DFT results

A C atom (bonded to O and 2 C; one of 2 alike) of intact adsorbed acetylacetone (enol) on Al2O3(1-102) (α phase, clean surface) (surface coverage 0.82 nm⁻²) was studied in PBEsol ΔSCF on r2SCAN+rVV10 geometries (remark: not checked against measurements; at best metastable, as a reacted form is lower; less sure, as electrons probably drifted into a level that the hole pulls down), where its C 1s XPS binding-energy shift w.r.t. C bonded to O and 2 C in gas-phase 2,4-pentanedione (Hacac), bond lengths C-O 1.25 Å and C-C 1.43 to 1.50 Å equals 0.23 eV.

Within DFT (r2SCAN), an O atom (neighbours Ga at 1.86 Å (which has 4 O), Ga at 1.90 Å (4 O), In at 2.09 Å (5 O); 2.36 Å from the defect) at an O vacancy holding one H (charge +1; as H on metal; the missing O was bonded to 1 In and 2 Ga; nearest metals Ga at 1.7 Å, In at 2.1 Å, Ga at 2.3 Å, Ga at 3.2 Å and Ga at 3.4 Å) in amorphous InGaO_x (In/Ga = 1/5) (remark: not checked against measurements; a learned potential made the glass; without the cell's charged background, about 0.2 eV higher per unit of positive charge; with the core hole its sign may differ) is found to have a ΔEB(O 1s, initial state) with respect to the pristine-film O average of 0.70 eV and an initial-state O 1s core-level binding energy shift relative to the same atom in the defect-free structure of 0.93 eV.

Within rev-vdW-DF2, the band of the Hf-O stretch of OH bonded to Hf (one mode per cell) at the reacting site before the step O-H* + Si(nPr)Cl3 → O-Si(nPr)Cl2* + HCl on (-111) facet of monoclinic HfO2 hydroxylated to 2.3 terminal and 2.3 bridging OH sites per nm² (lateral cell size 1.3 nm²) is found to have a mean bond length ⟨r⟩ of the stretching bonds of 2.050 Å.

Within DFT (r2SCAN), diffusion of the Si self-interstitial along the coincidence interface of tetragonal MoSi2(110) with N-terminated TiN(111) (lattices matched 4:9 by surface cells, in-plane rotation 0.1°, TiN lattice strained to fit by 0.9% and 0.6%) (remark: this method missed its lab check; an idealized interface) is found to have a migration barrier in the easiest direction minus the bulk's, plus the segregation energy of -4.86 eV.

amorphous GaZnO_x (Ga/Zn = 1/2) (non-defective cell, melt-quench realization 4) was studied in LAK ΔSCF on r2SCAN geometries (remark: such values missed their lab check; a learned potential made the glass), where its shift in mean XPS binding energy difference (O 1s − Ga 2p), referenced to crystalline β-phase Ga2O3 equals -0.04 eV and its change in the site-averaged binding-energy spacing ΔEB(O 1s − Zn 2p) on going from crystalline ZnO to the sample equals -0.25 eV.

the reaction Ru(chd)(CO)3* → Ru(cyclo[CH2CHCHCHCHCH])(CO)3* + H* on Al-terminated RuAl(100) precovered with 22.3 Ru per nm² (1.61 nm² cell, chd: 1,3-cyclohexadiene) was studied in harmonic transition-state theory on optB88-vdW//rev-vdW-DF2 (remark: the same calculation in rev-vdW-DF2 missed its lab check on clean surfaces' barriers; the program warned about an electronic state; the layer rearranges into a higher form than its reference, and a lower one may exist; the search may have missed a lower arrangement of the layer; may be too fast, as any rise to the separated fragments isn't counted; further bonds break past the saddle), where its reactive sticking coefficient at 300 °C (log10) equals 0.0.

Within RPBE//rev-vdW-DF2, atomic Cl adsorbed on Si-terminated tetragonal MoSi2(112) precovered with 5.6 I per nm² (1.24 nm² cell) (remark: the same calculation in rev-vdW-DF2 missed its lab check on clean surfaces; the surface itself rearranges; the search may have missed a lower arrangement of the layer) is found to have an adsorption energy E_ads (negative = bound) of -2.17 eV and a weakening of adsorption relative to the clean surface (positive if weaker) of 1.28 eV.

Within DFT (r2SCAN), Ag on Zn's site next to Al on Zn's site in wurtzite ZnO (P63mc) (in its lowest form at each charge) (remark: not checked against measurements) is found to have a ΔV_rel (q = +1, EF = EV) of 4.6 Å^3, a relaxation volume of the defect with charge +1, electron chemical potential at the CBM of 6.2 Å^3, a gradient of formation energy against tensile biaxial strain, (001) plane, charge +1, p-type limit (EF at VBM) of -100 meV/%, a strain derivative of the defect formation energy for uniaxial stress along [100] (tensile strain positive), charge state +1, EF at the VBM, minimum over defect orientations of -49 meV/% and a max ∂E_form/∂ε for [100] uniaxial stress, tension positive, maximum taken over orientations, charge state q = +1, εF = VBM of -9 meV/%.

Within hybrid DFT (HSE06), interstitial O near the interface of SiO2 on 4H-SiC(1-100) (0.1 Å into the amorphous SiO2 from interface 2, bonded to 3 Si at charge +2, bonded to 2 Si at charge -2) (remark: one site in one model; includes a wider rearrangement of the stack; the defect moves or rebonds away from this site; its depth differs with its charge; this method missed its lab check) is found to have a (+2/+1) charge transition level above the VBM of 4H-SiC of 0.82 eV, an E_CBM − ε(+2/+1) in 4H-SiC of 2.31 eV, an E(+2/+1) − EV, with EV of amorphous SiO2 of 3.32 eV and a trap depth below the conduction band of amorphous SiO2, +2/+1 transition of 4.16 eV.

the gas-phase abstraction Ir(Me-amd)(CO)2 + OH → Ir(CH3NC(CH2)NCH3)(CO)2 + H2O (Me-amd: N,N'-dimethylacetamidinate) was studied in ωB97M-V//ωB97X-D3(BJ) (remark: this method missed its lab check on activation energies), where its enthalpy of the doublet transition state relative to the separated reactants at 298 K equals -29.5 kJ mol⁻¹.

Within PBEsol on r2SCAN geometries, a Cd-on-Ti substitution in TiC (Fm-3m) (remark: not checked against measurements) is found to have a Cd impurity formation energy, referenced to bulk Cd and bulk Ti of 7.91 eV.

chlorine interstitial (Cl_i) in amorphous In-Zn oxide with In:Zn = 2:1 was studied in DD-PBE0 (remark: a learned potential made the glass; not checked against measurements; a lower hop is often missed; one hop doesn't show how mobile it is), where its standard deviation over sites of the lowest single-hop barrier for Cl migration, charge -1 equals 0.85 eV.